When ScPt2Zn3 (space group P6/mmm) is calculated with PET-MAD-S 1.6 (machine-learned potential), the bulk modulus is 133 GPa.